DFT results

Q: What does perturbation theory (r2SCAN) give for ordered Cd₀.₅Zn₀.₅Sb₂ (No. 14)?
A: The optical dielectric constant (AMSET input) is 13.2.

Task: estimate the r2SCAN, of the electrons alone, at long wavelengths result for In₃S₂ (indium sulfide) (No. 12).
Answer: refraction index 3.038 and birefringence 0.544

Q: What does r2SCAN+rVV10 give for HgCdZn₂S₄ (mercury cadmium zinc sulfide) (No. 121)?
A: The mass density is 5.37 g/cm^3, the E_compound − E_competing phases is 28 meV/atom and the crystal binding energy relative to isolated atoms is 2.93 eV per atom.

Task: estimate the Boltzmann transport with scattering in proportion to the density of states (r2SCAN's bands fitted to HSE06's, with spin-orbit coupling) result for CsRbCd2Br6 (R32) (temperature: 600, bands: hse06, doping: 21).
Answer: Seebeck coefficient at 600 K and a hole concentration of 10²¹ cm⁻³ with a scattering rate proportional to the density of states 89 uV/K

Q: What does r2SCAN+U give for CsNiO2 (C2/m) (temperature: 300) (remark: without scattering by spins)?
A: The largest principal value of the r2SCAN+U BTE lattice thermal conductivity tensor at 300 K is 11.58 W/m·K, the directionally averaged isotopically pure lattice thermal conductivity κ_lat at 300 K from the Boltzmann transport equation with r²SCAN+U is 4.72 W/m·K, the lattice thermal conductivity along the a axis at 300 K from the Boltzmann transport equation with r2SCAN+U is 1.09 W/m·K, the lattice thermal conductivity along the b axis at 300 K (BTE, r2SCAN+U) is 0.89 W/m·K and the r²SCAN+U Boltzmann transport lattice thermal conductivity κ_lat along [001] at 300 K is 11.58 W/m·K.

Q: What does DD-r2SCANH with spin-orbit coupling give for ZnAl2SiN4 (P21)?
A: The calculated Eg is 5.84 eV.

Task: estimate the a learned potential, harmonic, on a structure that the potential relaxed and DFT didn't result for NF₃ (No. 205).
Answer: wavenumber of the lowest-lying q = 0 optical phonon computed with an ML potential (negative for an unstable mode) -15 cm⁻¹, MLIP highest zone-center phonon frequency without the non-analytical correction 1053 cm⁻¹, lowest cell-doubling zone-boundary phonon frequency (MLIP, imaginary modes shown as negative) -6 cm⁻¹ and maximum phonon frequency (machine-learning potential) 1053 cm⁻¹

Task: estimate the r2SCAN+rVV10 result for TaAs (P-6m2).
Answer: spectral width of the hyperbolic region 0.00 eV, chroma 4, L* 76, CIELAB a* 0.00, CIELAB b* 4 and minimum plasma frequency over polarization directions 1.68 eV

Q: What does the bands' velocities (r2SCAN, with PBEsol's spin-orbit correction) give for Lu₃GaN (lutetium gallium nitride) (No. 221) (spin-orbit: if heavy)?
A: The unscreened free-carrier plasma energy (r2SCAN meta-GGA, any SOC correction included) is 3.48 eV.

Task: estimate the hybrid DFT (HSE06) result for CaGe₃Se₄ (No. 146).
Answer: calculated Eg 1.63 eV

Task: estimate the DFT (r2SCAN) result for AgGaGe2P4 (I-4) (temperature: 300, grain: 50).
Answer: max. principal κL (300 K, BTE, r2SCAN) 19.74 W/m·K, isotope-pure κph at T = 300 K, averaged over directions (BTE, r2SCAN) 19.49 W/m·K, r2SCAN BTE 4ph share of heat-carrying phonon scattering at T = 300 K 10.7 %, phonon MFP at 50% of cumulative κL at 300 K from the Boltzmann transport equation with r2SCAN 249.4 nm, BTE-calculated LTC along the a axis at 300 K using r2SCAN 19.74 W/m·K and lattice thermal conductivity along the b axis at 300 K (BTE, r2SCAN) 19.74 W/m·K

Q: What does DFT (r2SCAN) give for WTe₇O₂₄ (No. 2)?
A: The enthalpy of formation is -1.09 eV per atom.